First-principles data

Within scalar-relativistic LDA, the isolated neutral Mn–Ni diatomic system (lowest-lying state found, measured from the free-atom dissociation limit) (remark: not checked against measurements) is found to have an interatomic potential at 0.6 Å of 577.9 eV, an interatomic potential at 0.7 Å of 316.7 eV, an interatomic potential at 0.8 Å of 182.6 eV, an interatomic potential at 0.9 Å of 106.5 eV, an interatomic potential at 1 Å of 61.57 eV and an interatomic potential at 1.1 Å of 35.25 eV.

gaseous IrI(CO)3 (name: tricarbonyliodoiridium) was studied in binary-encounter-Bethe (BEB) theory on Hartree-Fock orbitals with an ωB97M-V threshold (remark: not checked against measurements; Hartree-Fock's electronic state may differ from DFT's), where its peak total electron-impact ionisation cross-section equals 17.6 Å² and its electron energy at the ionization cross section maximum equals 77 eV.

Within PBEsol, orthorhombic antipolar ZrO2 (space group No. 61, Pbca) containing antimony on 12.5% of its cation sites and charge-balancing oxygen vacancies on 3.12% of its O sites (no applied stress, one SQS realization with cell contents Zr28Sb4O62) (remark: not checked against measurements) is found to have a shortest cell edge in the pseudocubic setting of 5.077 Å, a pseudocubic lattice parameter bpc, with apc ≤ bpc ≤ cpc of 5.124 Å and a longest pseudocubic lattice constant of 5.260 Å.

Within HSE06 on r²SCAN geometries, the 3C polytype of SiC (F-43m) with phosphorus substituting for 3.7% of the carbon at a dopant density of 1.8×10²¹ cm⁻³ (neutral dopants in a periodic supercell, undoped r2SCAN lattice parameters, without SOC) (remark: not checked against measurements) is found to have a Fermi level relative to the conduction band minimum in the rigid-band model of the undoped host with the same number of electrons of 0.728 eV and a DOS(EF) of the pristine host under equivalent rigid-band electron doping of 4.2e+21 per eV per cm³.

The C–vacancy complex (C_{O}–V_{O}) in m-HfO2 (most stable geometry for each charge state) was studied in HSE06 (remark: the supercell may bias an open shell's anisotropy; not checked against measurements), where its ε(0/-1) − E_VBM at ΔV/V = -1.5% (hydrostatic) equals 4.557 eV, its ε(0/-1) − E_VBM at ΔV/V = +1.5% (hydrostatic) equals 4.543 eV, its thermodynamic transition level ε(0/-1) relative to the valence band maximum under -2% biaxial strain in the (001) plane equals 4.641 eV, its thermodynamic transition level ε(0/-1) relative to the valence band maximum under +2% biaxial strain in the (001) plane equals 4.500 eV, its thermodynamic transition level ε(0/-1) relative to the valence band maximum, uniaxial stress along [100] giving -1% strain equals 4.581 eV and its thermodynamic transition level ε(0/-1) relative to the valence band maximum, uniaxial stress along [100] giving +1% strain equals 4.506 eV.

gaseous RhF4 (name: rhodium tetrafluoride) was studied in binary-encounter-Bethe (BEB) theory on Hartree-Fock orbitals with an ωB97M-V threshold (remark: not checked against measurements; Hartree-Fock's electronic state may differ from DFT's), where its peak total electron-impact ionisation cross-section equals 7.16 Å² and its electron energy at the ionization cross section maximum equals 126 eV.

Within r²SCAN with HSE06 band edges, Pb on the Si site (Pb_{Si}) in sinoite (Si2ON2) (remark: spin-orbit coupling matters here, and is left out; the host's gap may be too narrow) is found to have a transition level ε(0/−2) measured from the VBM of 3.74 eV and a transition level ε(0/−2) measured down from the CBM of 2.88 eV.

Within HSE06 ΔSCF on r²SCAN geometries, the C–C complex (C_{Al}–C_{Al}) in sapphire (Al2O3) (charge +2, atom: Al with 6 O at 1.79 to 2.26 Å, 3.1 Å from the defect) (remark: such values missed their lab check, which had only other elements) is found to have an Al 2p XPS chemical shift relative to the defect-free host of 0.80 eV.

Within PBEsol, a perovskite SrHfO3 supercell of 8 formula units with 2 Hf replaced by Y and 1 O removed (lowest-energy ordering sampled, stress-free Pm structure, pseudocubic axes labeled so that a ≤ b ≤ c) (remark: not checked against measurements; includes local shifts around the defects) is found to have an average polar displacement of Hf along a of 0.000 Å, an average b-axis polar displacement of hafnium atoms of 0.024 Å, an average polar shift of Hf in the c direction of 0.031 Å and a P_ionic from formal oxidation states of 3.5 μC cm⁻².

Within scalar-relativistic r²SCAN, an isolated pair of neutral Ge and Sn atoms (lowest electronic state found) is found to have an energy of the highest occupied orbital at an internuclear distance of 1.3 Å of -6.68 eV, an energy of the highest occupied orbital at an internuclear distance of 1.4 Å of -6.45 eV, an energy of the highest occupied orbital at an internuclear distance of 1.5 Å of -6.24 eV, an energy of the highest occupied orbital at an internuclear distance of 1.6 Å of -6.04 eV, an energy of the highest occupied orbital at an internuclear distance of 1.8 Å of -5.68 eV and an energy of the highest occupied orbital at an internuclear distance of 2 Å of -5.31 eV.

Within rev-vdW-DF2//r²SCAN+rVV10, the reaction H2S(g) → SH* + H* (dissociative adsorption; SH goes to the In atom and H to the P atom) at two top atoms that surface each other across a trough (bare In and bare P) on clean InP(110) (1.47 nm² cell) (remark: not checked against measurements) is found to have an E_ads before reaction (negative = bound) of -0.81 eV and a reaction energy ΔE (separated reactants → product) of -0.85 eV.

the step in which adsorbed Al(C2H5)3 and adsorbed ScBr3 react to give adsorbed Al(C2H5)3Br and adsorbed ScBr2 on Al/Sc-terminated Al3Sc(111) was studied in harmonic transition-state theory on rev-vdW-DF2 (remark: this method missed its lab check on barriers; the saddle is only one stage's, and another may be higher; DFT didn't follow the whole path), where its log10 of the forward reaction rate per site in s⁻¹ at unit coverages and 200 °C equals -4.1, its log10 of the forward reaction rate per site in s⁻¹ at unit coverages and 300 °C equals -1.4, its log10 of the forward reaction rate per site in s⁻¹ at unit coverages and 400 °C equals 0.5 and its log10(k_rev/s⁻¹) at 300 °C, per site at unit coverages equals 7.5.

A surface Ru atom (bonded to O and 9 Ru, and to Ti of the adsorbate; 1.2 Å below the adsorbate-free surface's top heavy atom) beside reacted TiI4 (split into ITi (on O and Ru) and 3 × I (on Ru)) on Ru(0001)-(2×2) with 0.25 ML of O in hcp sites (adsorbate coverage of 0.99 per nm²) was studied in r²SCAN on r²SCAN+rVV10 geometries (remark: other products may be lower), where its net Bader charge of the ruthenium atom in the ground state equals 0.00 e and its net Bader charge of the core-ionized ruthenium atom, core-hole charge included equals -0.28 e.

Within HSE06, a-In-Ga-Sn-O with an In:Ga:Sn atomic ratio of 1:1:1 (remark: a learned potential made the glass; not checked against measurements) is found to have a mean electron effective mass, me* of 0.248 m0.

the reaction C2H4* → CH2CH* + H* on Si-terminated MnP-type RhSi(011) (axes b < a < c) was studied in r²SCAN+rVV10//rev-vdW-DF2 (remark: the same calculation in rev-vdW-DF2 missed its lab check), where its ETS − EIS, with the adsorbed reactant as initial state equals 0.90 eV and its transition-state energy referenced to the vapor-phase reactant equals -0.29 eV.

Within r²SCAN+rVV10, a surface C atom (bonded to 3 H; 1.0 Å below the adsorbate-free surface's top heavy atom) beside reacted atomic F (bonded to the surface, from which CH3 came loose) on SiO2 (amorphous, Si-CH3 coverage 4.1 nm⁻²) (adsorbate coverage of 0.69 per nm²) (remark: one small patch, and a learned potential made the glass; other products may be lower) is found to have a carbon–hydrogen bond length of 1.08 Å.